Calculated properties

formula & case & method & remark & result \\
\hline
Ta_Si in ZrSi$_2$(021) (Si termination, depth 5.3 Å) & in the c < a < b setting, Ta leaves the lattice site during relaxation & BEEF-vdW on rescaled rev-vdW-DF2 geometries & the same calculation in rev-vdW-DF2 missed its lab check on pure metals & substitution energy of Ta for Si relative to bulk Ta and bulk Si 2.76 eV \\
Mg_Ti in TiSi(210) (Si/Ti-terminated, site depth 5.1 Å) & in the b < c < a setting & RPBE on rescaled rev-vdW-DF2 geometries & the same calculation in rev-vdW-DF2 missed its lab check on pure metals & substitution energy of Mg for Ti relative to bulk Mg and bulk Ti 2.27 eV \\
Mg in place of one Ta atom 3.7 Å below the N-terminated ε-TaN(10-11) surface & - & RPBE on rescaled rev-vdW-DF2 geometries & the same calculation in rev-vdW-DF2 missed its lab check on pure metals & substitution energy of Mg for Ta relative to bulk Mg and bulk Ta 1.15 eV \\
single copper atom substituted into the ruthenium lattice 4.4 Å beneath the (10-11) face & - & RPBE on rescaled rev-vdW-DF2 geometries & the same calculation in rev-vdW-DF2 missed its lab check on pure metals & substitution energy of Cu for Ru relative to bulk Cu and bulk Ru 0.84 eV \\
single Ta_Si substitution in the top atomic plane of the Si-terminated (021) surface of C49-TiSi$_2$ & axis setting a < c < b & BEEF-vdW on rescaled rev-vdW-DF2 geometries & the same calculation in rev-vdW-DF2 missed its lab check on pure metals; the real surface would probably be partly covered by its own adatoms; metastable, as the impurity lies lower away from the site & substitution energy of Ta for Si relative to bulk Ta and bulk Si 1.86 eV; E$_{seg}$ (vs. equivalent site 5.4 Å deep, negative when this site is preferred) 0.42 eV \\
substitutional Nb at the Co site 0.1 Å below the Co/Si-terminated CoSi(100) surface & - & BEEF-vdW on rescaled rev-vdW-DF2 geometries & the same calculation in rev-vdW-DF2 missed its lab check on pure metals; the clean slab may be magnetic & Nb_Co defect formation energy (μ_Nb from solid Nb, μ_Co from ferromagnetic bulk Co) 0.96 eV \\
W-site La in amorphous W$_{39}$Si$_{23}$N$_{38}$ & averaged over the different sites & PBEsol on r2SCAN geometries & not checked against measurements; a learned potential made the glass & ΔE$_{sub}$, reference: bulk La, bulk W -0.20 eV \\
single Sb impurity on a subsurface Ni site 4.0 Å deep in ferromagnetic Ni(111) & - & rev-vdW-DF2 & this method missed its lab check on pure metals & E$_{sub}$ (Sb from SbH$_3$(g) − 3/2 H$_2$(g), Ni to FM bulk Ni) -1.43 eV \\
Si-terminated NbSi$_2$(10-12) slab with one Pd atom substituted for Si in its uppermost atomic plane & - & rev-vdW-DF2 & this method missed its lab check on pure metals; metastable, as the impurity lies lower away from the site & substitution energy of Pd for Si relative to bulk Pd and bulk Si 0.99 eV; E$_{seg}$ (vs. equivalent site 4.1 Å deep, negative when this site is preferred) -0.40 eV \\
single manganese atom substituted into the copper lattice 3.6 Å beneath the (100) face & - & RPBE on rescaled rev-vdW-DF2 geometries & the same calculation in rev-vdW-DF2 missed its lab check on pure metals & substitutional formation energy referenced to a free Mn atom and solid Cu -2.95 eV; E$_{seg}$ (vs. equivalent site 5.4 Å deep, negative when this site is preferred) 0.01 eV \\
Ag_Ru in RuAl(110) (Al/Ru-terminated, site depth 2.1 Å) & - & BEEF-vdW on rescaled rev-vdW-DF2 geometries & the same calculation in rev-vdW-DF2 missed its lab check on pure metals & substitution energy of Ag for Ru relative to bulk Ag and bulk Ru 0.76 eV; E$_{seg}$ (vs. equivalent site 4.2 Å deep, negative when this site is preferred) -0.09 eV \\
Rh_Mo in MoSi$_2$(10-11) (hexagonal, Si termination, site depth 4.6 Å) & - & r2SCAN+rVV10 on rescaled rev-vdW-DF2 geometries & the same calculation in rev-vdW-DF2 missed its lab check on pure metals & substitution energy of Rh for Mo relative to bulk Rh and bulk Mo 0.39 eV \\
Ta-site In in amorphous Ta$_{75}$Si$_{25}$ & averaged over the different sites & r2SCAN & not checked against measurements; a learned potential made the glass & ΔE$_{sub}$, reference: bulk In, bulk Ta 1.29 eV \\
substitutional W at the Si site 5.1 Å below the Si/Ti-terminated Ti$_5$Si$_3$(0001) surface & - & r2SCAN+rVV10 on rescaled rev-vdW-DF2 geometries & the same calculation in rev-vdW-DF2 missed its lab check on pure metals; the slab may have a lower magnetic state; run without spin, though it may be magnetic & substitution energy of W for Si relative to bulk W and bulk Si 3.44 eV \\
Ir_Si in NiSi$_2$(111) (Si termination, depth 1.4 Å) & - & rev-vdW-DF2 & this method missed its lab check on pure metals & substitution energy of Ir for Si relative to bulk Ir and bulk Si 0.19 eV; E$_{seg}$ (vs. equivalent site 4.6 Å deep, negative when this site is preferred) 0.28 eV \\
one Sc atom filling a single Cu vacancy 1.0 Å beneath the Al-terminated (001) facet of CuAl$_2$ (θ) & Sc moves off-site on relaxation & rev-vdW-DF2 & this method missed its lab check on pure metals; a whole plane shifted sideways, so it may depend on the slab's size & substitution energy of Sc for Cu relative to bulk Sc and bulk Cu 0.24 eV \\
Nb_Si in CoSi$_2$(110) (Co/Si-terminated, site depth 3.8 Å) & - & RPBE on rescaled rev-vdW-DF2 geometries & the same calculation in rev-vdW-DF2 missed its lab check on pure metals & substitution energy of Nb for Si relative to bulk Nb and bulk Si 0.41 eV \\
Ta-site K in amorphous Ta$_{75}$Si$_{25}$ & averaged over the different sites & r2SCAN & not checked against measurements; a learned potential made the glass & ΔE$_{sub}$, reference: bulk K, bulk Ta 6.12 eV \\
In in place of one Si atom in the top plane of the Ni/Si-terminated NiSi(010) surface & axes b < a < c & RPBE on rescaled rev-vdW-DF2 geometries & the same calculation in rev-vdW-DF2 missed its lab check on pure metals & substitution energy of In for Si (In referenced to gas-phase InH$_3$ minus 3/2 H$_2$, Si to solid Si) -1.96 eV; E$_{seg}$ (vs. equivalent site 5.0 Å deep, negative when this site is preferred) -1.72 eV \\
H in place of one Mo atom 4.1 Å below the Si-terminated Mo3Si(110) surface & H sits at the side of the vacancy, whose formation is included & BEEF-vdW on rescaled rev-vdW-DF2 geometries & the same calculation in rev-vdW-DF2 missed its lab check on pure metals & substitutional formation energy of H on the Mo site relative to ½ H$_2$(g) and bulk Mo 2.32 eV \\
Al in place of one N atom in the top plane of the TiN(100) surface & Al relaxes off the site & r2SCAN+rVV10 on rescaled rev-vdW-DF2 geometries & the same calculation in rev-vdW-DF2 missed its lab check on pure metals & E$_f$(Al_N) with μ_Al from bulk Al and μ_N = E(NH$_3$, g) − 3/2 E(H$_2$) 2.99 eV \\
Ni-site P in amorphous Ni$_{50}$Ta$_{50}$ & averaged over the different sites & RPBE on r2SCAN geometries & not checked against measurements; a learned potential made the glass; only 2 sites gave a value & ΔE$_{sub}$, reference: bulk P, bulk Ni -0.87 eV \\
Pd_Co in CoAl(110) (Al/Co-terminated, site depth 4.1 Å) & - & r2SCAN+rVV10 on rescaled rev-vdW-DF2 geometries & the same calculation in rev-vdW-DF2 missed its lab check on pure metals; the slab may have a lower magnetic state & Pd_Co defect formation energy (μ_Pd from solid Pd, μ_Co from ferromagnetic bulk Co) -0.20 eV \\
substitutional iridium impurity on a host site 0.7 Å below the stepped (211) face of rhodium & - & rev-vdW-DF2 & this method missed its lab check on pure metals & substitution energy of Ir for Rh relative to bulk Ir and bulk Rh 0.02 eV; E$_{seg}$ (vs. equivalent site 4.5 Å deep, negative when this site is preferred) 0.10 eV \\
single zirconium atom substituted into the platinum lattice 2.3 Å beneath the (111) face & - & RPBE on rescaled rev-vdW-DF2 geometries & the same calculation in rev-vdW-DF2 missed its lab check on pure metals & substitution energy of Zr for Pt relative to bulk Zr and bulk Pt -4.73 eV; E$_{seg}$ (vs. equivalent site 4.6 Å deep, negative when this site is preferred) -0.45 eV \\
Ru-site Re in amorphous Ru$_{80}$P$_{20}$ & averaged over the different sites & r2SCAN & not checked against measurements; a learned potential made the glass & ΔE$_{sub}$, reference: bulk Re, bulk Ru -0.13 eV \\
hydrogen substituted for one ruthenium atom 0.2 Å beneath the CsCl-type RuSi(110) surface terminated by both ruthenium and silicon & side-of-vacancy site for H, vacancy formation energy included & rev-vdW-DF2 & this method missed its lab check on pure metals & substitutional formation energy of H on the Ru site relative to ½ H$_2$(g) and bulk Ru 1.14 eV; E$_{seg}$ (vs. equivalent site 4.2 Å deep, negative when this site is preferred) -1.61 eV \\
Ir in place of one Ta atom 1.2 Å below the Si-terminated TaSi2(10-12) surface & - & BEEF-vdW on rescaled rev-vdW-DF2 geometries & the same calculation in rev-vdW-DF2 missed its lab check on pure metals & substitution energy of Ir for Ta relative to bulk Ir and bulk Ta 0.02 eV; E$_{seg}$ (vs. equivalent site 4.2 Å deep, negative when this site is preferred) -1.07 eV \\
one Zr dopant at a first-layer Pd lattice site of the Pd(100) slab & - & RPBE on rescaled rev-vdW-DF2 geometries & the same calculation in rev-vdW-DF2 missed its lab check on pure metals & substitution energy of Zr for Pd relative to bulk Zr and bulk Pd -3.05 eV; E$_{seg}$ (vs. equivalent site 3.9 Å deep, negative when this site is preferred) 0.79 eV \\
Ir_Al in NiAl(100) (Al termination, depth 5.7 Å) & - & RPBE on rescaled rev-vdW-DF2 geometries & the same calculation in rev-vdW-DF2 missed its lab check on pure metals; the clean slab may be magnetic & substitution energy of Ir for Al relative to bulk Ir and bulk Al 1.35 eV \\
Ta-site B in amorphous TaC & averaged over the different sites & r2SCAN & not checked against measurements; a learned potential made the glass & ΔE$_{sub}$, reference: bulk B, bulk Ta 2.93 eV \\
Sb in place of one Mo atom 4.6 Å below the Mo(100) surface & - & rev-vdW-DF2 & this method missed its lab check on pure metals & substitution energy of Sb for Mo (Sb referenced to gas-phase SbH$_3$ minus 3/2 H$_2$, Mo to solid Mo) -0.28 eV \\